Compound	Case	Method	Result
CF2 on unpassivated, bare Ru(0001)	adsorbed without dissociation, 0.99/nm²	r²SCAN+rVV10	Bader charge on the adsorbate (net, positive for electron loss) -0.54 e; change in surface work function due to the adsorbate 0.20 eV
additional F adatom on Mo(321) already carrying 7.2 F atoms/nm²	1.11 nm² surface supercell	rev-vdW-DF2	Bader charge on the adsorbate (net) -0.72 e; ΔΦ (after minus before adsorption) 0.00 eV; highest harmonic wavenumber of the adsorbate 374 1/cm